Calculated properties

compound	symmetry	case	functional	remark	result	experiment
Au₂HgSiS₃Se	#8	-	DFT (PBEsol)	doubtful: it relaxed to a cell whose proportions differ from the given one's by over 8%	transverse speed of sound in a polycrystal 1.116 km/s; elastic Debye temperature 133.4 K	-
Ir₄Mg₃In₅	#215	-	r2SCAN meta-GGA	-	volume 20.7 Å³ per atom	-
Zn₄SSeTe₂	#8	+1.5% axial strain in the [010] direction	r2SCAN meta-GGA	-	volume 24.9 Å³ per atom	-
PtB₂O₄	#15	-	r2SCAN+rVV10	-	volume 8.9 Å³ per atom	-
K₂CdSiSe₄	#121	at the lattice parameters of Ag₂CdSiSe₄	HSEsol	-	calculated smallest direct gap 2.681 eV	-
SrOsIrSe₆	#149	-	DFT (PBEsol)	-	bulk modulus 63 GPa	-
NiCu2In4	R-3m	+3% biaxial strain in the (0001) plane	PET-MAD-S 1.6 (machine-learned potential)	-	energy relative to the unstrained cell 9.729 meV/atom; mean in-plane stress, positive in tension 2.635 GPa	-
CaAg₃Ga₂	#65	-	vdW-DF2	-	density of states within about 0.2 eV of the Fermi level 0.403 states/eV per atom	-
Ge₅Sn	#119	-	r2SCAN meta-GGA	-	density of states within about 0.2 eV of the Fermi level 0.016 states/eV per atom	-
CuHfP₂	#129	-	DFT (PBEsol)	-	shear modulus (Hill average) 72.78 GPa; Young's modulus (Hill average) 188.5 GPa; elastic constant C11 249.4 GPa; elastic constant C12 108.9 GPa; elastic constant C13 108.6 GPa; elastic constant C33 229.0 GPa	-
HfTiAgCu	#99	-	PET-OMat-S (machine-learned potential)	-	shear modulus (Hill average) 55.92 GPa; Young's modulus (Hill average) 144.4 GPa; elastic constant C11 161.6 GPa; elastic constant C12 94.01 GPa; elastic constant C13 91.35 GPa; elastic constant C33 160.0 GPa	-
Li₂BaSiS₄	#121	-	r2SCAN+D4	without LO-TO splitting	highest zone-center phonon frequency 513 cm⁻¹	-
GaAl2P3	Immm	-	r2SCAN+rVV10	-	density of states within about 0.2 eV of the Fermi level 0.395 states/eV per atom	-
Li₂MgZnH₆	#146	under 3 GPa	r2SCAN meta-GGA	-	calculated smallest direct gap 3.337 eV	-
LaAg	#63	-	DFT (PBEsol)	-	formation energy -0.23 eV per atom	-
W₂O₂I₃Br₅	#1	-	rVV10	-	volume 28.4 Å³ per atom	-
YTeBr	#59	(001) in-plane biaxial strain of +1%	evGW0@PBEsol	-	calculated smallest direct gap 2.762 eV	-
Pb₄S₃Te	#12	-	HSE06 hybrid DFT	-	calculated band gap 0.95 eV	-
Ti2AgAl8	P4/mmm	-	SCAN	-	density of states within about 0.4 eV of the Fermi level 0.393 states/eV per atom	-
Cs₂SeN₂	#166	-	r2SCAN meta-GGA	-	lowest optical phonon at the zone centre (negative if imaginary) 59.80 cm⁻¹	-
beta-lithium antimonide	-	+3.6% shear deformation between [110] and [001]	RS-DDH	-	calculated band gap 1.14 eV	unstrained Li3Sb (β, Fm-3m): band gap = 1.25 eV
zinc-blende SiGe	F-43m	-	SevenNet-0 (machine-learned potential)	-	volume 21.9 Å³ per atom	-
AlGeP	#156	-	DFT (PBEsol)	-	volume 21.3 Å³ per atom	-
Mn₂FeB₂	#65	-	r2SCAN meta-GGA	-	net magnetic moment 1.34 μB per atom	-
CaLaZn	Cm	-	optB88-vdW	-	calculated band gap 0.00 eV	-
PbCu₂SiSe₂Te₂	#5	-	HSE06 hybrid DFT	without LO-TO splitting	highest zone-center phonon frequency 396 cm⁻¹	-
Sc₂SnO₅	#36	-	HSE06 hybrid DFT	-	density 5.085 g/cm³; mean distance to the nearest neighbour 2.061 Å; lattice constant a 14.36 Å; lattice constant b 5.034 Å; lattice constant c 5.213 Å; mean distance from the Sn site to its 4 nearest neighbours 2.077 Å	-
BaNi₂P₂	#139	under 4.5 GPa	HSE06 hybrid DFT	-	calculated band gap 0.00 eV	BaNi2P2 (122 type, I4/mmm) at ambient pressure: band gap = 0 eV (a metal, no gap)
PtCoO₂ delafossite	-	-	DFT (PBEsol)	-	elastic Debye temperature 470.1 K	-
LaCuSnS₃	#11	(001) in-plane biaxial strain of -1%	r2SCANh	-	calculated band gap 1.99 eV	-
Ta₂WVP₄	#187	-	DFT (PBEsol)	-	elastic constant C33 441.1 GPa; elastic constant C44 209.4 GPa; Poisson's ratio (Hill average) 0.238; longitudinal speed of sound in a polycrystal 6.246 km/s; transverse speed of sound in a polycrystal 3.664 km/s; elastic Debye temperature 495.5 K	-
MoTaCN	#157	-	DFT (PBEsol)	-	bulk modulus 317 GPa	-